Computed values

magnesium lanthanum vanadium oxide (MgLa2VO6) [No. 148], (11-20) face, 11.1 Å slab; HISS (remark: doubtful: this k-mesh is coarse for a metal); ionisation energy 6.55 eV
cesium vanadium chloride (CsVCl6) [No. 216], (110) face, 17.7 Å slab; BEEF-vdW; ionisation energy 7.40 eV
Sn2SSe3 [No. 166], atomically thin sheet, 2 monolayers; r2SCAN+D3(BJ); ionisation energy 6.42 eV
hafnium titanium sulfide (Hf2TiS6), neutral S on the Hf site (S(Hf)) in a sheet, supercell of 36 atoms; DFT-LDA (remark: doubtful); ionisation energy 6.46 eV
Sb2SSeTe, neutral Se on the S site (Se(S)) (site 2 of 2) in a sheet, supercell of 20 atoms; r2SCAN meta-GGA; ionisation energy 5.15 eV
CsIBr2 [R-3m], (11-20) surface, 6.4 Å film; rev-vdW-DF2; ionisation energy 6.36 eV
Bi2S2Se [Immm], (100) surface, 12.2 Å film; revTPSS; ionisation energy 5.27 eV
magnesium sulfate(110) surface [No. 141], 11.6 Å slab; DFT-LDA; ionisation energy 8.30 eV
potassium lithium sulfide (KLiS) [No. 129], (100) face, 8.5 Å slab; r2SCAN meta-GGA; ionisation energy 4.06 eV
sodium gold selenide (NaAuSe2) [No. 14], (010) face, 8.4 Å slab; HISS; ionisation energy 5.47 eV
PbSe [P63/mmc], (10-10) surface, 10.9 Å film; HSE12+SOC; ionisation energy 4.91 eV
CdZn2SeTe2 [I-4m2], (100) surface, 4.3 Å film; PBEsol+D3; ionisation energy 5.28 eV
In2Ga2S3Se, atomically thin sheet; DFT-LDA (remark: doubtful); ionisation energy 6.41 eV
cesium hexafluoroaurate(11-20) surface [No. 166], 12.1 Å slab; r2SCAN meta-GGA; ionisation energy 9.15 eV
Ga3AlN2P2(11-20) surface [No. 160], 5.3 Å slab; HSE06 hybrid DFT; ionisation energy 5.75 eV
thallium cobalt trichloride(10-10) surface [No. 194], 17.6 Å slab; HSE06 hybrid DFT (remark: doubtful: this k-mesh is coarse for a metal); ionisation energy 7.10 eV
indium fluoride (In2F3) [No. 12], (010) face, 4.3 Å slab; DFT (PBEsol); ionisation energy 5.67 eV
scandium tungsten nitride (ScWN3) [No. 11], (010) face, 3.5 Å slab; DFT (PBEsol); ionisation energy 4.39 eV
MgSb2F8, neutral Sb monovacancy (V(Sb)) in a sheet, supercell of 33 atoms; DFT (PBEsol); ionisation energy 7.28 eV
AuCoS2 [R-3m], (11-20) surface, 10.0 Å film; HSE06 hybrid DFT; ionisation energy 6.13 eV
lithium barium aluminum fluoride (LiBaAlF6) [No. 149], (11-20) face, 5.1 Å slab; r2SCAN meta-GGA; ionisation energy 8.40 eV
InGa2P2Sb(010) surface [No. 8], 8.2 Å slab; HSE06 hybrid DFT; ionisation energy 5.49 eV
RhAsS(010) surface [No. 29], 11.5 Å slab; TASK; ionisation energy 4.89 eV
zirconium tungstate, atomically thin sheet; r2SCAN+rVV10; ionisation energy 9.32 eV